Simulation summary

Crystal & Space group & System & Theory & Remark & Computed band gap [eV] \\
\hline
YSbCu$_{2}$Te$_{4}$ & P2/m & - & DFT-HSE06 & - & 1.59 \\
ScMnGe & P4/nmm & - & HISS & - & 0.00 \\
BiNS$_{2}$F$_{6}$ & Cmmm & under +1.5% shear between [100] and [010] & GW (G₀W₀@HSE06) & - & 5.65 \\
CsRbO$_{2}$ & C2/c & - & DFT-PBEsol & - & 2.02 \\
Y$_{5}$PAs$_{4}$ & Immm & biaxial ε$_{∥}$ = +2.4%, (001) plane & OFR2 & - & 0.00 \\
Li$_{4}$Tl$_{2}$Al$_{2}$Se$_{3}$S$_{5}$ & P1 & - & DFT-PBEsol & - & 1.75 \\
CdZnTe$_{2}$ & Pna2$_{1}$ & -3.6% axial strain in the [001] direction & DFT-HSE06 & - & 1.88 \\
C$_{26}$H$_{10}$N$_{4}$Te$_{4}$ & P$\bar{1}$ & - & HISS+SOC & - & 0.49 \\
Au$_{2}$SnSb$_{2}$ & R$\bar{3}$m & (0001) biaxial strain, ε$_{∥}$ = +3%, ε$_{⊥}$ = 0 & DFT-HSE06 & - & 0.00 \\
Rb5AgO2Te & P4/mmm & - & evGW0@r²SCAN & - & 2.67 \\
MoGaO4 & Cmmm & - & BEEF-vdW & - & 0.00 \\
O & Cmme & - & HSE06+D3(BJ) & doubtful: it relaxed to a cell whose proportions differ from the given one's by over 8% & 2.07 \\